DFT results

## trigonal NbGeCSi(11-20) surface (space group P3m1, #156), 5.5 Å thick layer
PW91 results
WF: 3.94 eV